r2SCAN and PBEsol+U run on MnTiVSe₂S₂ (space group Cm) finished: band center of the strongest IR absorption = 267 cm-1, intensity of the strongest IR band = 767 km/mol, total infrared intensity = 2945 km/mol, highest polar LO phonon frequency = 392 cm-1
r²SCAN run on La₂Zn₂O₅ (space group Pnma) finished: band center of the strongest IR absorption = 313 cm-1, intensity of the strongest IR band = 959 km/mol, total infrared intensity = 7089 km/mol, highest polar LO phonon frequency = 593 cm-1
r²SCAN run on zincblende beryllium polonide (space group F4̄3m) finished: band center of the strongest IR absorption = 426 cm-1, intensity of the strongest IR band = 743 km/mol, total infrared intensity = 743 km/mol, highest polar LO phonon frequency = 459 cm-1
r²SCAN run on natisite-type Na₂TiGeO₅ finished: band center of the strongest IR absorption = 729 cm-1, intensity of the strongest IR band = 1959 km/mol, total infrared intensity = 5896 km/mol, highest polar LO phonon frequency = 927 cm-1
r2SCAN+rVV10 and r2SCAN run on AsPS₃ (space group Ima2) finished: band center of the strongest IR absorption = 474 cm-1, intensity of the strongest IR band = 382 km/mol, total infrared intensity = 1056 km/mol, highest polar LO phonon frequency = 688 cm-1
r2SCAN and HSE06 run on double perovskite Sr₂ErRuO₆ finished: band center of the strongest IR absorption = 532 cm-1, intensity of the strongest IR band = 2162 km/mol, total infrared intensity = 12272 km/mol, highest polar LO phonon frequency = 737 cm-1
r²SCAN run on zinc orthovanadate (space group C2/c) finished: band center of the strongest IR absorption = 731 cm-1, intensity of the strongest IR band = 2502 km/mol, total infrared intensity = 9876 km/mol, highest polar LO phonon frequency = 987 cm-1
r²SCAN run on NaLiSe (space group Pnma) finished: band center of the strongest IR absorption = 325 cm-1, intensity of the strongest IR band = 127 km/mol, total infrared intensity = 682 km/mol, highest polar LO phonon frequency = 381 cm-1